Calculated properties

HSEsol predicts that the neutral germanium vacancy (V_Ge) in a sheet of AlGeTe3 (40 atoms/cell) (remark: doubtful) has a net spin moment of the cell of 2 μB. GGA-PBEsol predicts that a neutral Sr interstitial in SrMnTeO6 (P312) (27-atom cell) has a net spin moment of the cell of 10.93 μB and a largest spin moment on one atom of 3.216 μB. TASK predicts that neutral interstitial hydrogen (H_i) in MnCr2Se4 (P-1) (28 atoms/cell) has a net spin moment of the cell of 1 μB and a largest spin moment on one atom of 4.332 μB. GGA-PBEsol predicts that a lithium atom occupying a tin lattice site (Li_Sn) in Ruddlesden-Popper Ba2SnO4 (I4/mmm) (1/5 substitution) has a net spin moment of the cell of 3 μB and a largest spin moment on one atom of 0.515 μB. mBEEF predicts that a sodium atom occupying a zirconium lattice site (Na_Zr) (8-fold site) in Zr3GeO8 (I-42m) (1/6 substitution) has a net spin moment of the cell of 3 μB and a largest spin moment on one atom of 0.591 μB. DFT-LDA gives neutral silver on the copper site (Ag_Cu) (site 2 of 2) in AgCu2BiF8 (I-4) (24 atoms/cell) a net spin moment of the cell of 2.029 μB and a largest spin moment on one atom of 0.593 μB. r2SCAN meta-GGA gives a gallium atom occupying a manganese lattice site (Ga_Mn) in Y2MnSe4 (I4_1/amd) (1/4 substitution) (remark: doubtful: the moment doesn't fit the electron count, so bands are partly filled on this k-mesh) a net spin moment of the cell of 14.89 μB and a largest spin moment on one atom of 4.493 μB. r2SCAN meta-GGA gives neutral yttrium on the vanadium site (Y_V) in scheelite-type YVO4 (I4_1/a) (24 atoms/cell) a net spin moment of the cell of 2 μB and a largest spin moment on one atom of 0.528 μB.